Computed values

## Ta3Mo3S5NSe6, free-standing 2D crystal, middle pair
r²SCAN+SOC results
remark: doubtful: it includes the strain energy of another functional's geometry
pair binding energy (negative = bound): -0.521 eV

## monoclinic Ca10InHg5 [Cm], middle pair
HSE06 results
remark: doubtful: it includes the strain energy of another functional's geometry
pair binding energy (negative = bound): -0.002 eV

## PdB11Si4 [P1], middle pair
MACE-MPA-0 (machine-learned potential) results
remark: doubtful: it relaxed to a cell whose proportions differ from the given one's by over 8%
pair binding energy (negative = bound): -1.103 eV

## ZrSc7Pt4Zn2 [R-3m], far pair
HSE06 results
remark: doubtful: it includes the strain energy of another functional's geometry
pair binding energy (negative = bound): -0.032 eV

## orthorhombic Sc10TaGe5 [Amm2], far pair
HISS results
remark: doubtful: it includes the strain energy of another functional's geometry
pair binding energy (negative = bound): 0.394 eV

## triclinic In5Al2SiSb6 [P1], far pair
r²SCAN+D3(BJ) results
remark: doubtful: the reference from which the result counts may be unsound
pair binding energy (negative = bound): 0.122 eV

## monoclinic K4Sc2In2PO7 [Cm], close pair
MACE-MPA-0 (machine-learned potential) results
pair binding energy (negative = bound): -1.347 eV

## B24AuSi7 [P1], far pair
HSE06 results
remark: doubtful: it includes the strain energy of another functional's geometry
pair binding energy (negative = bound): -0.865 eV

## monoclinic Ti8AlS9 [Cc], middle pair
GFN1-xTB (tight binding) results
remark: doubtful: it includes the strain energy of another functional's geometry
pair binding energy (negative = bound): 0.942 eV

## triclinic InAg8Te6 [P1], middle pair
r2SCAN results
remark: doubtful: the cells may differ in a second way, such as a distortion that only some of them made, so their differences needn't come from the stated change
pair binding energy (negative = bound): -0.724 eV

## In6Ga12As3Bi2Sb13 [P3], far pair
LDA results
remark: doubtful: it includes the strain energy of another functional's geometry
pair binding energy (negative = bound): -0.036 eV

## rhombohedral Mg2Cd4Zn2PTe7 [R3m], middle pair
PBEsol results
remark: doubtful: the reference from which the result counts may be unsound
pair binding energy (negative = bound): -0.181 eV

## triclinic Ag2Cd4Tl2S7Cl [P1], middle pair
MACE-MPA-0 (machine-learned potential) results
pair binding energy (negative = bound): -0.491 eV

## trigonal In6Ga2P2As5Te [P3m1], far pair
HSE06 results
remark: doubtful: it includes the strain energy of another functional's geometry
pair binding energy (negative = bound): 0.225 eV

## Nb7AlB6 [P-1], far pair
r2SCAN results
remark: doubtful: the cell, or its vacuum, may be too small for this result
pair binding energy (negative = bound): -0.289 eV

## monoclinic Mg2Ag2Ga2Se5I [Cm], middle pair
LDA results
remark: doubtful: it includes the strain energy of another functional's geometry
pair binding energy (negative = bound): -0.137 eV

## monoclinic Mg4Al7Ge [C2], close pair
r2SCAN results
remark: doubtful
pair binding energy (negative = bound): 0.016 eV

## YSc6Se7S [P1], close pair
HSE06 results
remark: doubtful: it includes the strain energy of another functional's geometry
pair binding energy (negative = bound): 0.390 eV

## orthorhombic Mg5InY8Ga2 [Cmmm], close pair
TM results
remark: doubtful: it includes the strain energy of another functional's geometry
pair binding energy (negative = bound): 0.128 eV

## monoclinic Ca6Mg3Cu10Au2Ga9 [P2], far pair
r2SCAN results
remark: doubtful: the reference from which the result counts may be unsound
pair binding energy (negative = bound): -0.551 eV

## monoclinic In12Ga3Si2N13 [C2], far pair
SCAN0 results
remark: doubtful: it includes the strain energy of another functional's geometry
pair binding energy (negative = bound): -0.724 eV

## cubic Ni7SiAl8 [Fd-3m], far pair
PET-OMAD-S (machine-learned potential) results
pair binding energy (negative = bound): 0.290 eV

## triclinic Ca4Al5NiO13 [P1], far pair
SevenNet-l3i5 (machine-learned potential) results
remark: doubtful: the cell, or its vacuum, may be too small for this result
pair binding energy (negative = bound): 0.261 eV

## triclinic Ta3Re3S11Cl [P1], middle pair
r²SCAN+D3(BJ) results
remark: doubtful: the reference from which the result counts may be unsound
pair binding energy (negative = bound): 0.658 eV